Computed values

compound, symmetry, system, functional, mean distance to the nearest neighbour [Å], shortest distance from Al to its first shell of neighbours [Å], longest distance from Al to its first shell of neighbours [Å]
Ga₆AlAs₇, "R3m, rhombohedral", "+3% uniaxial strain along [1-100], other dimensions held", PBEsol, 2.466, 2.472, 2.495